DFT results

Calculations on the Si-C bond-breaking step in wet etching of low-k SiCOH (modeled by the SiF3-CH3 cluster) by HF in water (2 additional explicit water molecules, 1 M etchant, associative mechanism) with ωB97M-V/C-PCM//B3LYP-D4 (remark: this method missed its lab check) yield a ΔG‡(25 °C, largest rise from reactants or any earlier minimum) of 153.6 kJ mol⁻¹ and a log10 of the Eyring rate constant per bond (s⁻¹) at 25 °C and 1 M etchant of -14.1.
Calculations on randomly distributed P_Mo substitutional defects in cubic Mo (molybdenum) in #229 (N_defects/N_sites = 3.0/100, static ions, directional average) with LDA + Kubo-Greenwood on PBEsol geometries (remark: not checked against measurements) yield a ρ0 of 22.5 μΩ·cm and a residual resistivity per unit defect concentration of 7.5 μΩ cm per % of sites.
With DD-r²SCAN, we obtain for interstitial Ir in monoclinic HfO2 in P21/c (net spin 2 μB at charge +5 and 1 μB at charge +4) (remark: an unsure charge correction; such values missed their lab check) an emission linewidth at 0 K for electron capture by the +5 charge state of 0.50 eV.
Calculations on H_i near the interfaces of the ZrO2/SiO2/Si(001) stack (interface 1 (upper (001) face of Si, against SiO2), 6.5 Å deep in Si, 2 bonded Si neighbours when charged +1, 1 when charged -1) with r2SCAN (remark: one site in one model; its depth differs with its charge; the same calculation in HSE06 missed its lab check) yield an effective U for charge state 0 of -0.08 eV.
With optB88-vdW//rev-vdW-DF2, we obtain for atomic C adlayer on Ir(211) (lateral cell area: 1.09 nm²) an adsorbate formation energy averaged over the layer, 0.9 nm⁻², with chemical potentials set by CH4(g) and H2(g) of 1.32 eV, an adsorbate formation energy averaged over the layer, 3.7 nm⁻², with chemical potentials set by CH4(g) and H2(g) of 1.54 eV and an adsorbate formation energy averaged over the layer, 5.5 nm⁻², with chemical potentials set by CH4(g) and H2(g) of 1.70 eV.
Calculations on the etch step Cl2(g) → Cl (held as an anion, near the surface but with no covalent bond to it) + Cl (on the site's own Si and its neighbour Si), with the surface's Si-Si parted (the first reaction of Cl2 near the Si-Si back bond of (*Si)2(*SiCl)SiCl) on Si(100)(2×1)-Cl, one Cl atop each dimer atom (A = 1.18 nm² per surface cell) with RPBE//r²SCAN+rVV10 (remark: r2SCAN+rVV10 missed its lab check on barriers; another bond may react more easily) yield a reaction barrier with respect to the adsorbed reactant of 1.18 eV, a transition-state energy relative to the separated reactants of 1.29 eV, an activation energy of the reverse reaction of 0.50 eV and an overall activation energy, taken as the largest climb from any state to a later one of 1.29 eV.
With r2SCAN, we obtain for an unsupported (111) film with a thickness of 1.38 nm, made of cubic Al (aluminium) in #225 (6 ML thick) (remark: this method missed its lab check on elements' work functions) a work function Φ of 4.07 eV.
Calculations on the vapor-phase elimination of atomic Br from IrOBr to give IrO with ωB97M-V//ωB97X-D3(BJ) (remark: not checked against measurements; unsure, as CCSD(T) disagrees; a ground state's spin is unsure) yield an energy required to break the bond at T = 0 K of 3.31 eV.
With HSE06 on r²SCAN geometries, we obtain for an O atom (bonded to 1 In, 1 Ga and 1 Zn; 3.65 Å from the defect) at an O vacancy holding one H (charge +1; as H on metal; the missing O was bonded to 2 Ga and 2 Zn; nearest metals Zn at 1.7 Å, Ga at 1.7 Å, Ga at 2.3 Å, Zn at 2.6 Å and Zn at 3.6 Å) in amorphous InGaZnO4 (remark: such values missed their lab check; a learned potential made the glass) a ¹⁷O quadrupole coupling C_Q (eQV_zz/h) of 5.10 MHz.
Calculations on gas-phase negative ion formation via e⁻ + MgCl(OH) → Mg(OH) + Cl⁻ with B2GP-PLYP-D3(BJ)//ωB97X-D3(BJ) (remark: not checked against measurements) yield a 0 K thermochemical threshold energy of 1.21 eV.
With PBEsol (partly with r²SCAN force constants) + T-matrix and Boltzmann transport, we obtain for a substitutional Ga dopant in cubic diamond (carbon) (1E20 defects/cc, defect charge -1, free-carrier scattering off) (remark: the same calculation in r2SCAN missed its lab check on dopants that give free carriers) a suppression of the phonon thermal conductivity at 300 K of 75 % and an extra thermal resistivity at T = 300 K of 1.3 m K/kW.
With transition-state theory on rev-vdW-DF2//r²SCAN+rVV10, we obtain for the reaction MoO2Cl2 → MoO2Cl* + Cl* at a full inhibitor layer of 3-hexyne (bound by hexyne → C6H9* + ½ H2; 3.4 per nm²) on clean W(110) surface (at a gas pressure of 10 Pa, in a 1.48 nm² simulation cell) (remark: not checked against measurements; from a constrained structure, not a true saddle; the top may be a constrained point on the way into the layer; with estimated vibrations) a lg(k/s⁻¹) for the reaction starting from the adsorbed state, 400 °C of 7.0.
With ωB97M-V without VV10//ωB97X-D3(BJ), we obtain for gaseous CoH(CO)3 (name: tricarbonylhydridocobalt) an electric dipole moment of 0.49 D.
With HSE06, we obtain for a Hg dopant on an Al site in α-aluminium oxide in #167 (energetically preferred configuration in each charge state) (remark: the supercell may bias an open shell's anisotropy; not checked against measurements) a lowest principal elastic dipole moment at charge +1 and EF = Ev (positive sign: defect expands the lattice) of 17.2 eV, an intermediate principal value of the force dipole tensor (elastic dipole, positive for dilation of the crystal) in the +1 charge state, EF at the valence band top of 17.2 eV and a highest elastic dipole principal value for the defect with charge +1, Fermi level at the top of the valence band (expansion positive) of 22.5 eV.
Calculations on V_O defect in amorphous In-Ga-Zn oxide, In/Ga/Zn = 4/1/1 (site-averaged value) with r2SCAN (remark: a learned potential made the glass; not checked against measurements) yield a minimum activation energy for a single vacancy jump, charge state +2 of 0.55 eV.
Calculations on an antiparallel PtSe2/GaSe heterobilayer with AbbA CbA stacking (PtSe2 on top) (sites labeled bottom to top, uppercase for anions and lowercase for cations, strained to the same lattice parameter) with rev-vdW-DF2 (remark: not checked against measurements; sensitive to the choice of valence shells) yield a stacking energy relative to AbbA BaC of -9.10 meV per unit cell and an interlayer separation measured between the facing planes of atoms of 2.972 Å.
Calculations on the gas-phase dissociation Ta(O)Me2 → TaMe2 + O with CCSD(T)//ωB97X-D3(BJ) (remark: not checked against measurements; spin-contaminated) yield an energy required to break the bond at T = 0 K of 8.35 eV.
With r²SCAN+rVV10, we obtain for wurtzite Al0.75Sc0.25N:Hf with 6.25% cation-site substitution and 2.08% of cation sites vacant for charge compensation (zero pressure, one Al32Sc12Hf3N48 SQS) a mean Born effective charge of N, ⊥ c of -2.74 e and a mean Born effective charge of nitrogen parallel to the c axis of -2.97 e.
With PBEsol, we obtain for Cu_5 on β-Si3N4(10-10) (4.5 NH2 nm⁻² and 4.5 NH nm⁻²) (lowest-energy isomer identified, without surface reaction) (remark: the same calculation in r2SCAN+rVV10 missed its lab check) an E_form per atom (vs. bulk metal) of 1.51 eV, a mean adsorption energy per atom relative to free atoms (positive = exothermic) of 2.56 eV and an energy cost of dividing into two surface-bound clusters with 3 and 2 atoms of 1.48 eV.
Calculations on an isolated pair of neutral F and Bi atoms (lowest electronic state found, spin-unrestricted) with scalar-relativistic r²SCAN yield a ⟨S^2⟩ at 1.2 Å separation of 2.01, a ⟨S^2⟩ at 1.3 Å separation of 2.01, a ⟨S^2⟩ at 1.4 Å separation of 2.01, a ⟨S^2⟩ at 1.5 Å separation of 2.01, a ⟨S^2⟩ at 1.6 Å separation of 2.01 and a ⟨S^2⟩ at 1.8 Å separation of 2.01.
With r²SCAN+rVV10, we obtain for (Ga, V) co-doped monoclinic Hf0.5Zr0.5O2 (P21/c) with 9.38% Ga and 9.38% V on the cation sites (zero pressure, one Hf13Zr13Ga3V3O64 SQS) an effective coordination number of vanadium of 4.4, an average first-shell bond length of V of 1.806 Å, an effective coordination number of oxygen of 2.9 and an average first-shell bond length of O of 2.052 Å.
Calculations on one rhodium atom on a suspended hexagonal BN single layer with a four-atom nanopore centred on a missing N site, its three neighbours also missing with RPBE on r²SCAN+rVV10 geometries (remark: the same calculation in r2SCAN+rVV10 missed its lab check) yield a binding energy at the most stable site, relative to the free atom (positive = bound) of 5.48 eV and an energy at the most stable site relative to an adatom on the pristine sheet of -4.89 eV.
With r²SCAN (VASP), we obtain for zirconium on a gallium site at an antiphase domain boundary lying on (110) in cubic GaSb (gallium(III) antimonide) in #216 (q = +1, with respect to the same defect in the bulk) (remark: not checked against measurements) a site energy at 1.0 Å from the fault center with 1 Ga and 3 Sb neighbors of 0.469 eV, a site energy ΔE for 4-fold Sb coordination, 3.3 Å from the central plane of the planar defect of -0.025 eV and a site energy ΔE for 4-fold Sb coordination, 5.4 Å from the central plane of the planar defect of -0.020 eV.
Calculations on a Ga atom (bonded to 4 O at 1.82 to 1.93 Å) in amorphous In-Ga-Zn oxide (In:Ga:Zn = 2:1:2) (defect-free, quenched sample 2) with r²SCAN with semicore states (remark: such values missed their lab check; a learned potential made the glass) yield a ⁷¹Ga C_Q of 21.1 MHz.
With PBEsol ΔSCF on r²SCAN+rVV10 geometries, we obtain for a C atom (in C6H12; bonded to 2 H and 2 C; one of 2 alike) of reacted 3-hexyne (turned into C6H11 (with H from the slab, on H and Ru)) on Ru(0001) with 1 ML of H in fcc sites (adsorbed at a surface density of 0.99 × 10¹⁴ per cm²) (remark: not checked against measurements; other products may be lower) a core-level C 1s binding-energy shift (relative to C bonded to 2 H and 2 C in gaseous hexyne, after adding the adsorbate-free surface's work function) of -2.02 eV.
With HSE06 ΔSCF on r²SCAN+rVV10 geometries, we obtain for an F atom (no bond to the surface; accepting 3 H bonds from N) of reacted hexafluorobutadiene (split into C4HF5 (with H from the slab, on N) and F (with no bond to the surface)) on (0001) face of AlN with three quarters of its outermost aluminum atoms bound to NH2 and the remainder to NH3 (adsorbed at a surface density of 1.00 × 10¹⁴ per cm²) (remark: not checked against measurements; the slab has an unscreened polarization field; other products may be lower) a F 1s CLS (ref. F bonded to C in C4F6 gas, heavy-neighbour distance 1.35 Å) of -7.61 eV.
Calculations on a Ta dopant on a Sn site paired with a N dopant on an O site in rutile tin(IV) oxide in #136 (charge 0, atom: Sn with 1 N at 2.06 Å and 5 O at 2.06 to 2.09 Å, 2.1 Å from the defect) with HSE06 ΔSCF on r²SCAN geometries (remark: such values missed their lab check, which had only other elements) yield a Sn 3d XPS chemical shift relative to the defect-free host of -0.29 eV.
Calculations on gas-phase negative ion formation via e⁻ + TeHCl → TeCl + H⁻ with CCSD(T)//ωB97X-D3(BJ) (remark: not checked against measurements) yield a 0 K thermochemical threshold energy of 1.85 eV.
With ωB97X-D3(BJ), we obtain for gaseous IrF3 (name: iridium trifluoride) a harmonic vibrational frequency of mode 1 of 6 (ascending order) of 136 cm-1, a harmonic vibrational frequency of mode 2 of 6 (ascending order) of 191 cm-1, a harmonic vibrational frequency of mode 3 of 6 (ascending order) of 197 cm-1, a harmonic vibrational frequency of mode 4 of 6 (ascending order) of 664 cm-1, a harmonic vibrational frequency of mode 5 of 6 (ascending order) of 705 cm-1 and a harmonic vibrational frequency of mode 6 of 6 (ascending order) of 715 cm-1.
Calculations on the reactant complex of the gas-phase reaction MoH2Cp2 + Si(O)(OSiH3)2 → MoH(OSiH(OSiH3)2)Cp2 (singlet; second reactant: a molecular model of a silanone, which is an Si=O; surface modeled: silica) with PW6B95-D3(BJ)//ωB97X-D3(BJ) (remark: not checked against measurements) yield a H − H(separated reactants) at 298 K of -115.7 kJ mol⁻¹.
With r2SCAN, we obtain for the vacancy Frank partial in cubic InAs (indium monoarsenide) in #216 (partial with b = 1/3⟨111⟩ bounding a (111) stacking fault, ξ ∥ ⟨110⟩, lowest-energy core of those found, dipole supercell with cores 16 Å apart) (remark: the same calculation in HSE06 missed its lab check; the cell has little or no gap, so it may not be converged; bands overlap or are partly filled) a highest occupied level relative to the bulk VBM, over both cores (bulk band gap 0.08 eV) of 0.33 eV and a LUMO energy above the bulk valence-band edge, both cores considered, with a bulk bandgap of 0.08 eV of 0.33 eV.
Calculations on gaseous ReOF (name: fluorooxorhenium) with CCSD(T)//ωB97X-D3(BJ) (remark: not checked against measurements) yield a VIE of 9.13 eV, an adiabatic ionisation energy of 9.11 eV, an E(neutral) − E(anion) with both at the neutral equilibrium geometry of 1.97 eV, an adiabatic electron affinity of 2.32 eV and a VDE of the anion of 2.40 eV.